{"compound": "Ta4Os2NiPdSn4", "space_group": "I-4", "system": "+1.5% biaxial strain in the (001) plane", "method": "r2SCAN", "remark": "doubtful", "orientationally averaged effective hole mass (harmonic average) [mₑ]": 0.457}
{"compound": "Cs3TaSe4", "space_group": "I-42m, No. 121", "method": "GAM", "orientationally averaged effective hole mass (harmonic average) [mₑ]": 2.460}